DFT results

ScLu2O2 (space group I4/mmm) by WC -> density of states within about 0.2 eV of the Fermi energy 0.855 states/eV per atom
GaAu2PtSc4 (space group R-3m) by PBEsol -> density of states within about 0.2 eV of the Fermi energy 0.692 states/eV per atom, G_H 40.06 GPa, Young's modulus E in the Hill approximation 107.7 GPa, elastic stiffness constant C11 177.2 GPa, elastic stiffness constant C12 95.12 GPa, elastic stiffness constant C13 73.20 GPa
Co2Ag2In3Sb3 (space group P3m1), -3.6% uniaxial strain along [1-100], other dimensions held by r²SCAN+SOC -> density of states within about 0.2 eV of the Fermi energy 0.479 states/eV per atom, E(ε) − E(0) 10.06 meV atom⁻¹, uniaxial tensile stress (negative in compression) -4.449 GPa
MnFe3PtNi (space group Pmm2) by PBEsol (remark: doubtful) -> density of states within about 0.2 eV of the Fermi energy 0.919 states/eV per atom, degree of spin polarisation around E_F -13.87 %, largest single-site spin moment (m_max) 2.628 μ_B
NbTaY2Si2 (space group P-4m2) by rev-vdW-DF2 -> density of states within about 0.2 eV of the Fermi energy 1.042 states/eV per atom
Ir2Sc4Cd (space group R-3m) by HSE06 -> density of states within about 0.2 eV of the Fermi energy 0.478 states/eV per atom, G_H 34.06 GPa, Young's modulus E in the Hill approximation 93.03 GPa, elastic stiffness constant C11 154.0 GPa, elastic stiffness constant C12 95.11 GPa, elastic stiffness constant C13 93.45 GPa
PbY2Si (space group Amm2) by r²SCAN+SOC -> density of states within about 0.2 eV of the Fermi energy 0.489 states/eV per atom, mean Fermi speed 4.760 10⁵ m/s
PdPt2Si4 (space group R-3m), -2.4% biaxial strain in the (0001) plane, other dimensions held by r2SCAN -> density of states within about 0.2 eV of the Fermi energy 0.297 states/eV per atom, E(ε) − E(0) 23.31 meV atom⁻¹, mean in-plane normal stress in the tension-positive convention -10.31 GPa
GaCu2Sc2 (space group P4/mbm), +1.2% uniaxial strain along [110] by PBEsol (remark: doubtful) -> density of states within about 0.2 eV of the Fermi energy 0.717 states/eV per atom, E(ε) − E(0) 0.824 meV atom⁻¹
AlRh2Ti (space group Fm-3m), on the lattice of TiCo2Al by LAK -> density of states within about 0.2 eV of the Fermi energy 0.662 states/eV per atom, mean Fermi speed 3.120 10⁵ m/s
TiNi5Cu2 (space group I4/mmm), -1.6% biaxial strain in the (001) plane by r²SCAN+rVV10 (remark: doubtful: the average over energy may be far from the value at the Fermi level itself, and can even change the other way) -> density of states within about 0.2 eV of the Fermi energy 0.719 states/eV per atom
PdMn5 (space group Pmmm) by r2SCAN -> density of states within about 0.2 eV of the Fermi energy 0.948 states/eV per atom
RhNb (space group P4/mmm) by r2SCAN -> density of states within about 0.2 eV of the Fermi energy 0.790 states/eV per atom, mean Fermi speed 6.277 10⁵ m/s
KHfTe2 (space group R3m) by PBEsol -> density of states within about 0.2 eV of the Fermi energy 0.476 states/eV per atom, mean Fermi speed 4.737 10⁵ m/s, G_H 21.24 GPa, Young's modulus E in the Hill approximation 53.76 GPa, elastic stiffness constant C11 64.23 GPa, elastic stiffness constant C12 21.76 GPa
Al3Fe2Mn (space group Cmmm), at 6 GPa by PBEsol -> density of states within about 0.2 eV of the Fermi energy 0.896 states/eV per atom, degree of spin polarisation around E_F -65.41 %, largest single-site spin moment (m_max) 2.178 μ_B, magnetocrystalline anisotropy per atom (positive favours an easy axis over an easy plane) -0.013 meV atom⁻¹, MAE density (easy axis if positive) -0.182 MJ/m³, orbital magnetic moment of the most magnetic element 0.033 μ_B
TaNbIr6 (space group P-6m2) by OFR2 -> density of states within about 0.2 eV of the Fermi energy 0.352 states/eV per atom
GaCuMg6 (space group Amm2), +1.5% shear strain between [100] and [010] by r2SCAN (remark: doubtful: the k-mesh, or the interpolation on it, may be too coarse) -> density of states within about 0.2 eV of the Fermi energy 0.266 states/eV per atom
NbTiSi4 (space group F222), -1.2% uniaxial strain along [010] by r2SCAN -> density of states within about 0.2 eV of the Fermi energy 0.243 states/eV per atom, E(ε) − E(0) 2.251 meV atom⁻¹, uniaxial tensile stress (negative in compression) -3.926 GPa
Ta2WSi2C5 (space group R3m), on the lattice of WTi2Si2C5 by PBEsol -> density of states within about 0.2 eV of the Fermi energy 0.381 states/eV per atom
Ti3WAl2 (space group P4/mmm) by r2SCAN -> density of states within about 0.2 eV of the Fermi energy 0.589 states/eV per atom
AlAg2BaSe4 (space group I222) by LDA -> density of states within about 0.2 eV of the Fermi energy 0.356 states/eV per atom
ReSnS4 (space group P3m1) by LDA -> density of states within about 0.2 eV of the Fermi energy 0.355 states/eV per atom
tungsten diphosphide (space group Cmc21), +6.75% shear strain between [001] and [100] by rSCAN -> density of states within about 0.2 eV of the Fermi energy 0.168 states/eV per atom
In2CuAg2Co (space group P3m1) by MS-PBEl -> density of states within about 0.2 eV of the Fermi energy 0.282 states/eV per atom, degree of spin polarisation around E_F -16.02 %, largest single-site spin moment (m_max) 1.841 μ_B